DFT results

Task: estimate the ωB97M-V//r2SCAN+rVV10 result for the etch step (*Si)2(*SiBr)SiBr + HBr(g) → (*Si)2SiBr2 + *SiHBr (HBr breaking the Si-Si dimer bond) on Si(100)-(2×1), with one Br on each dimer atom (1.18 nm² cell) (remark: not checked against measurements).
Answer: reactant adsorption energy before reaction (negative means binding) -0.21 eV and reaction energy with the separated reactants as the zero of energy 0.41 eV